crystal, system, theory, remark, direction-averaged linear strain of the lattice at zero stress [%], lattice strain along a if the cell were freed [%], lattice strain along b if the cell were freed [%], lattice strain normal to a and b if the cell were freed [%], relative change in lattice parameter per unit dopant concentration [Å^3], calculated bandgap variation arising from impurity-induced lattice strain alone [eV]
β-Ga2O3 (C2/m) with Zr on 1.67% of the Ga sites (6.3×10²⁰ cm⁻³), "periodic array of neutral dopants, site beside 6 O, at the undoped r2SCAN lattice", r²SCAN, not checked against measurements, 0.317, 0.380, 0.323, 0.247, 4.99, -0.076